DFT results

Ba5Au2Ga2 (Cmce)
functional: r²SCAN
5p orbital population per Ba atom (occupied states): 6.0
occupied Ba 5p band center relative to the Fermi level: -14.25 eV
5d orbital population per Au atom (occupied states): 9.9
occupied Au 5d band center relative to the Fermi level: -4.63 eV
4s orbital population per Ga atom (occupied states): 1.5
occupied Ga 4s band center relative to the Fermi level: -5.60 eV

BaPdBi2 (Cmmm)
functional: r²SCAN+rVV10
6p orbital population per Bi atom (occupied states): 3.7
occupied Bi 6p band center relative to the Fermi level: -2.94 eV

NiPdSe4 (P2/m)
functional: r²SCAN+rVV10
3d orbital population per Ni atom (occupied states): 8.6
occupied Ni 3d band center relative to the Fermi level: -2.80 eV
4d orbital population per Pd atom (occupied states): 8.7
occupied Pd 4d band center relative to the Fermi level: -4.07 eV
4p orbital population per Se atom (occupied states): 4.3
occupied Se 4p band center relative to the Fermi level: -3.71 eV

Ag₂PbAuCl₆ (P1̄)
functional: r²SCAN+rVV10
4d orbital population per Ag atom (occupied states): 9.9
normalized first moment of the occupied Ag 4d projected density of states about the VBM: -2.14 eV
6s orbital population per Pb atom (occupied states): 2.0
normalized first moment of the occupied Pb 6s projected density of states about the VBM: -6.93 eV
6p orbital population per Pb atom (occupied states): 1.3
5d orbital population per Au atom (occupied states): 9.4

Cs₂Li₃GaSe₄ (Ibam)
functional: r²SCAN+rVV10
5p orbital population per Cs atom (occupied states): 6.0
normalized first moment of the occupied Cs 5p projected density of states about the VBM: -7.83 eV
4s orbital population per Ga atom (occupied states): 1.0
normalized first moment of the occupied Ga 4s projected density of states about the VBM: -6.44 eV
4p orbital population per Ga atom (occupied states): 1.8
4p orbital population per Se atom (occupied states): 5.1

CaCu4ZnGa2 (R-3m)
functional: r²SCAN
4p orbital population per Ga atom (occupied states): 3.1
occupied Ga 4p band center relative to the Fermi level: -3.04 eV

Ce₄N₂Te₂S (C2/m)
functional: r²SCAN
5d orbital population per Ce atom (occupied states): 1.6
occupied Ce 5d band center relative to the Fermi level: -3.45 eV
4f orbital population per Ce atom (occupied states): 1.2
occupied Ce 4f band center relative to the Fermi level: -0.56 eV
2p orbital population per N atom (occupied states): 3.8
occupied N 2p band center relative to the Fermi level: -2.99 eV

CuPdTe₄ (P2/m)
functional: r²SCAN+rVV10
3d orbital population per Cu atom (occupied states): 9.7
occupied Cu 3d band center relative to the Fermi level: -3.23 eV
4d orbital population per Pd atom (occupied states): 9.1
occupied Pd 4d band center relative to the Fermi level: -3.82 eV
5s orbital population per Te atom (occupied states): 1.9
occupied Te 5s band center relative to the Fermi level: -11.61 eV

Ca₃Cr₃N₅ (P1̄)
functional: r²SCAN
3d orbital population per Cr atom (occupied states): 4.6
occupied Cr 3d band center relative to the Fermi level: -3.03 eV
2p orbital population per N atom (occupied states): 4.4
occupied N 2p band center relative to the Fermi level: -4.53 eV

MnC₁₂N₄H₈Se₂Cl₂ (P1̄)
functional: r²SCAN+rVV10
3d orbital population per Mn atom (occupied states): 5.2
normalized first moment of the occupied Mn 3d projected density of states about the VBM: -1.92 eV
2p orbital population per C atom (occupied states): 2.8
normalized first moment of the occupied C 2p projected density of states about the VBM: -5.45 eV
2p orbital population per N atom (occupied states): 3.6
normalized first moment of the occupied N 2p projected density of states about the VBM: -4.40 eV

ordered FrI₀.₄Cl₀.₆ (C2/m)
functional: r²SCAN+rVV10
5p orbital population per I atom (occupied states): 5.7
normalized first moment of the occupied I 5p projected density of states about the VBM: -0.25 eV
3p orbital population per Cl atom (occupied states): 5.8
normalized first moment of the occupied Cl 3p projected density of states about the VBM: -0.86 eV

Rb₂PaI₂Cl₄ (I4/mmm)
functional: r²SCAN+rVV10
4p orbital population per Rb atom (occupied states): 6.0
normalized first moment of the occupied Rb 4p projected density of states about the VBM: -11.86 eV
6d orbital population per Pa atom (occupied states): 2.3
5f orbital population per Pa atom (occupied states): 1.9
normalized first moment of the occupied Pa 5f projected density of states about the VBM: -1.48 eV
5p orbital population per I atom (occupied states): 5.4

ordered Ba₀.₈Sr₀.₂F₂ (I4/m)
functional: r²SCAN
5p orbital population per Ba atom (occupied states): 5.9
normalized first moment of the occupied Ba 5p projected density of states about the VBM: -8.05 eV
2p orbital population per F atom (occupied states): 5.8
normalized first moment of the occupied F 2p projected density of states about the VBM: -0.65 eV

La₃Ru₂Cu (P4/mmm)
functional: r²SCAN
5d orbital population per La atom (occupied states): 2.2
occupied La 5d band center relative to the Fermi level: -2.18 eV
4f orbital population per La atom (occupied states): 0.2
occupied La 4f band center relative to the Fermi level: -1.55 eV
4d orbital population per Ru atom (occupied states): 7.4
occupied Ru 4d band center relative to the Fermi level: -1.70 eV

LiTl2ScF6 (Fm-3m)
functional: r²SCAN
6s orbital population per Tl atom (occupied states): 1.9
normalized first moment of the occupied Tl 6s projected density of states about the VBM: -1.69 eV
6p orbital population per Tl atom (occupied states): 0.4
normalized first moment of the occupied Tl 6p projected density of states about the VBM: -3.24 eV
3d orbital population per Sc atom (occupied states): 1.0
normalized first moment of the occupied Sc 3d projected density of states about the VBM: -3.66 eV

LaMgPt₂Ge₂ (P3̄m1)
functional: r²SCAN
5d orbital population per La atom (occupied states): 2.1
occupied La 5d band center relative to the Fermi level: -2.58 eV
4f orbital population per La atom (occupied states): 0.2
occupied La 4f band center relative to the Fermi level: -1.85 eV
5d orbital population per Pt atom (occupied states): 9.1
occupied Pt 5d band center relative to the Fermi level: -3.63 eV

AcPtSn₂ (Cmcm)
functional: r²SCAN
6d orbital population per Ac atom (occupied states): 2.2
occupied Ac 6d band center relative to the Fermi level: -2.77 eV
5f orbital population per Ac atom (occupied states): 0.4
occupied Ac 5f band center relative to the Fermi level: -3.28 eV
5d orbital population per Pt atom (occupied states): 9.0
occupied Pt 5d band center relative to the Fermi level: -3.73 eV

BaSr₂In₄ (Immm)
functional: r²SCAN
5p orbital population per Ba atom (occupied states): 6.0
occupied Ba 5p band center relative to the Fermi level: -13.82 eV
5s orbital population per In atom (occupied states): 1.4
occupied In 5s band center relative to the Fermi level: -5.37 eV
5p orbital population per In atom (occupied states): 2.6
occupied In 5p band center relative to the Fermi level: -1.64 eV

C₂H₅F₆N₂Sb (P2₁/c)
functional: r²SCAN+rVV10
5s orbital population per Sb atom (occupied states): 0.6
normalized first moment of the occupied Sb 5s projected density of states about the VBM: -7.03 eV
5p orbital population per Sb atom (occupied states): 0.8
normalized first moment of the occupied Sb 5p projected density of states about the VBM: -3.81 eV
2p orbital population per C atom (occupied states): 2.8
normalized first moment of the occupied C 2p projected density of states about the VBM: -3.34 eV

Ba₃Pd₃Ga₈ (Immm)
functional: r²SCAN
4p orbital population per Ga atom (occupied states): 2.3
occupied Ga 4p band center relative to the Fermi level: -2.91 eV

Ba2Mg12Ag5 (R-3m)
functional: r²SCAN
5p orbital population per Ba atom (occupied states): 6.0
occupied Ba 5p band center relative to the Fermi level: -13.84 eV
4d orbital population per Ag atom (occupied states): 9.9
occupied Ag 4d band center relative to the Fermi level: -5.14 eV

Ba3TiNb2O9 (P-3m1)
functional: r²SCAN+U
5p orbital population per Ba atom (occupied states): 5.9
occupied Ba 5p band center relative to the Fermi level: -13.59 eV
3d orbital population per Ti atom (occupied states): 2.1
occupied Ti 3d band center relative to the Fermi level: -4.39 eV
4d orbital population per Nb atom (occupied states): 2.8
occupied Nb 4d band center relative to the Fermi level: -5.57 eV

Ni₂GeF₈ (C2/m)
functional: r²SCAN+U
3d orbital population per Ni atom (occupied states): 8.1
normalized first moment of the occupied Ni 3d projected density of states about the VBM: -1.54 eV
4s orbital population per Ge atom (occupied states): 0.5
normalized first moment of the occupied Ge 4s projected density of states about the VBM: -8.03 eV
4p orbital population per Ge atom (occupied states): 0.7
normalized first moment of the occupied Ge 4p projected density of states about the VBM: -5.12 eV

Lu4Hf3O12 (P-1)
functional: r²SCAN
5d orbital population per Lu atom (occupied states): 1.2
normalized first moment of the occupied Lu 5d projected density of states about the VBM: -2.70 eV
4f orbital population per Lu atom (occupied states): 14
normalized first moment of the occupied Lu 4f projected density of states about the VBM: -1.46 eV
5d orbital population per Hf atom (occupied states): 1.7
normalized first moment of the occupied Hf 5d projected density of states about the VBM: -3.11 eV